First-principles data

Compound, System, Method, Born effective charge Z* of Hf (average) [e], Born effective charge Z* of O (average) [e], Born effective charge Z* of S (average) [e]
"HfO2 (monoclinic, P21/c) with an S anion-site fraction of 6.25%", "stress-free, Hf32O60S4 cell", r2SCAN+rVV10, 5.18, -2.63, -1.98